Simulation summary

Formula; Symmetry; System; Theory; Remark; Result
Cu3GeO4; Pmn21; (110) surface, 8.3 Å film; DFT-r2SCAN; doubtful: the average over energy may be far from the value at the Fermi level itself, and can even change the other way; N(E) within ~0.2 eV of EF 0.234 states/eV per atom
monoclinic intermetallic Al2Cu (0 1 0) surface; P2_1/m; 9.7 Å film; DFT-r2SCAN; doubtful; N(E) within ~0.2 eV of EF 0.278 states/eV per atom
rhombohedral cobalt rhodium fluoride CoRhF6 (11-20) surface; R-3; 9.9 Å film; DFT-PBEsol; -; "N(E) within ~0.2 eV of EF 0.590 states/eV per atom; spin polarization near the Fermi level -93.87 %; largest single-site spin moment (m_max) 2.759 μ_B"
monoclinic Ta3TiC3Si (0 1 0) surface; Cm; 6.1 Å film; DFT-PBEsol; -; N(E) within ~0.2 eV of EF 0.280 states/eV per atom
trigonal intermetallic Ti3MoAl2 (10-10) surface; P-3m1; 3.9 Å film; r2SCAN+rVV10+SOC; -; N(E) within ~0.2 eV of EF 1.216 states/eV per atom
hexagonal intermetallic Mg3Ir2CuIn3; P-62m; -; r2SCAN+D3(BJ)-ATM; doubtful; N(E) within ~0.2 eV of EF 0.412 states/eV per atom
orthorhombic gadolinium palladium silicide GdPd2Si (1 0 0) surface; Pnma; 11.0 Å film; DFT-HSE06; -; "N(E) within ~0.2 eV of EF 0.420 states/eV per atom; spin polarization near the Fermi level -6.57 %; largest single-site spin moment (m_max) 7.144 μ_B"
intermetallic LaIrAl3; -; (100) slab, about 9 Å thick; DFT-PBEsol; doubtful; N(E) within ~0.2 eV of EF 0.645 states/eV per atom
CrB-type LaGa (1 0 0) surface; Cmcm; 6.7 Å film; DFT-r2SCAN; -; N(E) within ~0.2 eV of EF 1.210 states/eV per atom
Hf4Fe; -; (100) film, about 12 Å thick, with Sc for the outermost Hf; DFT-PBEsol; -; N(E) within ~0.2 eV of EF 1.196 states/eV per atom
orthorhombic Ta2CN (1 1 0) surface; Cmc2_1; 4.1 Å film; HSE03; -; N(E) within ~0.2 eV of EF 0.551 states/eV per atom
tetragonal intermetallic V3Mo2Rh (1 0 1) surface; P4/mmm; 5.7 Å film; HISS; -; N(E) within ~0.2 eV of EF 0.563 states/eV per atom